DFT results

Si on Ga's site next to interstitial H in wurtzite GaN [P63mc] (charge 0, Cs symmetry, local vibrational mode: the 5th highest of 11) was studied in r2SCAN meta-GGA (remark: may lie within the host's longitudinal optical band), where its mode frequency (harmonic) equals 760 cm^-1, its harmonic LVM frequency ω with ³⁰Si instead of ²⁸Si as the defect Si atom equals 755 cm^-1 and its mode wavenumber in the harmonic approximation (one N 1.82 Å from the defect's Si labelled as ¹⁵N rather than ¹⁴N) equals 756 cm^-1.
Within GGA-PBEsol, the band of the bend of OH bonded to Hf (mixed with the bend of OH bonded to two Hf; the higher in wavenumber of 2 such; one mode per cell) on amorphous HfO2 with 6.7 OH per nm² (1.2 nm² cell) (remark: such values missed their lab check in r2SCAN+rVV10; one small patch, and a learned potential made the glass) is found to have a harmonic normal-mode frequency of 832 cm^-1.
A defect pair of a substitutional carbon impurity and a substitutional zinc impurity in diamond cubic silicon (charge -1, Cs but nearly C3v symmetry, local vibrational mode: the highest of 3) was studied in HSE06 at r2SCAN's lattice, where its vibrational wavenumber in the harmonic approximation using a cell with 64 sites and a single k point equals 659 cm^-1.
A vacancy of O next to interstitial H in rutile SnO2 [P42/mnm] (charge +1, C2v symmetry, local vibrational mode: the 2nd highest of 3) was studied in PBEsol at r2SCAN's lattice (remark: the H fills the vacancy), where its mode frequency (harmonic) equals 848 cm^-1.
A loss peak (mostly the scissor of NH2 bonded to Si) in the infrared difference spectrum (after less before, reacting groups only, field normal to the surface, 20 cm-1 line width) of the step N-H* + SiMe3Cl → N-SiMe2Cl* + CH4 on β-Si3N4(0001) with 6.0 NH2 and 6.0 NH per nm² (1.5 nm² cell) was studied in r2SCAN+rVV10 (remark: such values missed their lab check in r2SCAN+rVV10; the product may have lower forms), where its harmonic normal-mode frequency equals 1528 cm^-1.
Within rev-vdW-DF2, the band of the Si-H stretch of SiH bonded to two Cl and Ge (one mode per cell) at the reacting site after the step SiH2Cl2(g) → SiHCl2* + H* (at two bonded surface atoms (bare Ge and bare Ge)) on otherwise H-covered Ge(110) (1.4 nm² cell) (remark: the product may have lower forms) is found to have a harmonic normal-mode frequency of 2166 cm^-1.
Within rev-vdW-DF2, the band of the Ti-F stretch of F bonded to Ti (6 modes per cell) on fluorinated anatase TiO2(001), with 4.7 terminal F per nm² (1.3 nm² cell) (remark: such values missed their lab check in r2SCAN+rVV10; the real surface's full reconstruction is left out) is found to have an intensity-weighted average harmonic wavenumber of 785 cm^-1.
Within r2SCAN meta-GGA, a defect pair of a zirconium-for-aluminum substitution and a hydrogen interstitial in corundum (alumina) (charge 0, C3 symmetry, local vibrational mode: the highest of 2, mainly a stretch of Zr-H) is found to have a mode frequency (harmonic) of 2308 cm^-1 and an ω$_{harm}$ (defect H → D) of 1644 cm^-1.
A hydrogen interstitial in α-quartz silica (charge +1, C1 symmetry, local vibrational mode: the 2nd highest of 2, a bend or wag of H across its bond to O) was studied in PBEsol at r2SCAN's lattice (remark: may depend on the cell's size and k-points), where its mode frequency (harmonic) equals 1313 cm^-1.
gaseous As(OH)⁺ (doublet, cation of: hydroxoarsenic) was studied in ωB97X-D3(BJ), where its harmonic frequency 1 of 3 (lowest to highest) equals 808 cm^-1, its harmonic frequency 2 of 3 (lowest to highest) equals 901 cm^-1 and its harmonic frequency 3 of 3 (lowest to highest) equals 3702 cm^-1.
Within RPBE at r2SCAN's lattice, a defect pair of a gallium-for-hafnium substitution and a hydrogen interstitial in ordered Hf$_{0.5}$Zr$_{0.5}$O$_2$ [Pc] (polar orthorhombic phase, Hf and Zr in alternate (001) planes, charge -2, C1 symmetry, local vibrational mode: the highest of 3) (remark: the structure may be metastable in r2SCAN) is found to have a mode frequency (harmonic) of 1518 cm^-1.
A defect pair of a phosphorus-for-silicon substitution and the carbon self-interstitial in 4H-silicon carbide [P6$_3$mc] (4H polytype, charge 0, Cs symmetry, local vibrational mode: the 2nd highest of 4, shared by the defect's C and P) was studied in RPBE at r2SCAN's lattice (remark: may lie within the host's longitudinal optical band), where its mode frequency (harmonic) equals 977 cm^-1.
Within RPBE at r2SCAN's lattice, a defect pair of a carbon-for-oxygen substitution and a silicon-for-zirconium substitution in baddeleyite (zirconia) (charge +4, at a 3-fold site of O, C1 symmetry, local vibrational mode: the highest of 3, mainly a stretch of O-C) (remark: its lab check passed, but had no case like this) is found to have a mode frequency (harmonic) of 1499 cm^-1.
The band of the Al-Cl stretch of Cl bonded to Al (one mode per cell) at the reacting site after the step AlCl3 → AlCl2* + Cl* on bare ruthenium (0001) substrate (simulation cell of 1.0 nm²) was studied in r2SCAN+rVV10 (remark: such values missed their lab check in r2SCAN+rVV10; the product may have lower forms), where its harmonic normal-mode frequency equals 551 cm^-1.
gaseous MnI3 (name: manganese triiodide) was studied in ωB97X-D3(BJ), where its harmonic frequency 1 of 6 (lowest to highest) equals 36 cm^-1, its harmonic frequency 2 of 6 (lowest to highest) equals 57 cm^-1, its harmonic frequency 3 of 6 (lowest to highest) equals 84 cm^-1, its harmonic frequency 4 of 6 (lowest to highest) equals 149 cm^-1, its harmonic frequency 5 of 6 (lowest to highest) equals 182 cm^-1 and its harmonic frequency 6 of 6 (lowest to highest) equals 327 cm^-1.
Within PBEsol at r2SCAN's lattice, a defect pair of a vacant zinc site and a hydrogen interstitial in wurtzite zinc oxide (charge -1, Cs symmetry, local vibrational mode: the 2nd highest of 5 found about its light atoms, a bend or wag of H across its bond to O) (remark: further local modes may be missing) is found to have a mode frequency (harmonic) of 847 cm^-1.
A defect pair of a vacant oxygen site and a hydrogen interstitial in hafnium silicate [I4$_1$/amd] (charge -1, C1 symmetry, local vibrational mode: the 2nd highest of 2) was studied in RPBE at r2SCAN's lattice (remark: may lie within the host's longitudinal optical band), where its mode frequency (harmonic) equals 1145 cm^-1.
Within rev-vdW-DF2, the band of the bend of NH bonded to three Al (10 modes per cell) on AlN(10$\bar{1}$0) with OH and H coadsorbed one per site on all first-layer Al and N atoms respectively (simulation cell of 0.9 nm²) is found to have an intensity-weighted average harmonic wavenumber of 926 cm^-1.
Within ωB97X-D3(BJ), gaseous RhOBr2⁺ (triplet, cation of: dibromooxorhodium) is found to have a harmonic frequency 1 of 6 (lowest to highest) of 69 cm^-1, a harmonic frequency 2 of 6 (lowest to highest) of 74 cm^-1, a harmonic frequency 3 of 6 (lowest to highest) of 204 cm^-1, a harmonic frequency 4 of 6 (lowest to highest) of 298 cm^-1, a harmonic frequency 5 of 6 (lowest to highest) of 382 cm^-1 and a harmonic frequency 6 of 6 (lowest to highest) of 1035 cm^-1.
The band of the C-H stretch of CH bonded to two C and Cu (one mode per cell) at the reacting site after the step aniline → NHPh* + H* (aniline dissociates at a bond to H) on bare copper (111) substrate (simulation cell of 0.9 nm²) was studied in r2SCAN+rVV10 (remark: such values missed their lab check in r2SCAN+rVV10; the product may have lower forms), where its harmonic normal-mode frequency equals 3098 cm^-1, its ν$_{anh}$ (Morse estimate) equals 2963 cm^-1 and its harmonic wavenumber with deuterium substituted for hydrogen equals 2286 cm^-1.
Within r2SCAN meta-GGA, a hydrogen interstitial in disilicon dinitride oxide [Cmc2$_1$] (charge -1, C1 symmetry, local vibrational mode: the highest of 2, mainly a stretch of Si-H) is found to have a mode frequency (harmonic) of 1989 cm^-1, an ω$_{harm}$ (defect H → D) of 1427 cm^-1 and a harmonic wavenumber for ²⁸Si → ³⁰Si substitution at a site 1.52 Å from the H atom of the defect of 1988 cm^-1.
gaseous RuClBr⁻ (quartet, anion of: bromochlororuthenium) was studied in ωB97X-D3(BJ), where its harmonic frequency 1 of 4 (lowest to highest) equals 67 cm^-1, its harmonic frequency 2 of 4 (lowest to highest) equals 68 cm^-1, its harmonic frequency 3 of 4 (lowest to highest) equals 216 cm^-1 and its harmonic frequency 4 of 4 (lowest to highest) equals 328 cm^-1.